Compound, System, Theory, Remark, Core-level Cu 2p3/2 binding-energy shift (relative to the substrate's own line) [eV]
bare Cu2O(111), "surface Cu atom (bonded to 2 O, and to Si of the adsorbate; 0.3 Å below the adsorbate-free surface's top heavy atom) beside reacted Si2H6 (split into SiH3 (on Cu and O) and SiH3 (on Cu)), coverage 0.81 per nm²", PBEsol ΔSCF on r2SCAN+rVV10 geometries, "its lab check passed, but had no case like this; another termination may be more stable; the surface is metastable, as it has a lower form; includes a rearrangement of the slab; other products may be lower; less sure for a transition metal in a compound", 0.38